| Crystal | Space group | Method | Result |
|---|---|---|---|
| rhombohedral CaNiSi2 (calcium nickel silicide) | R3m | DFT-PBEsol | lowest optical phonon frequency at Γ (imaginary shown as negative) 156.7 1/cm; ab-plane electron-phonon resistivity at room temperature 19.66 μΩ-cm; phonon-limited resistivity along the c axis at room temperature 48.26 μΩ-cm; electron-phonon coupling parameter 0.396; conduction-electron mean free path at room temperature 8.688 nm |
| rhombohedral Sr-Ni-Au-Ag compound SrNiAuAg | R3m | DFT-HSE06 | bulk modulus B0 51 GPa |
| tetragonal MoTaV2Ge2 (molybdenum tantalum vanadium germanide) | P4mm | DFT-r2SCAN | calculated bandgap energy 0.0 eV |
| tetragonal Zr-Nb-In compound Zr2NbIn | P4/mmm | MACE-MPA-0 (machine-learned potential) | volume per atom 21 Å3/atom |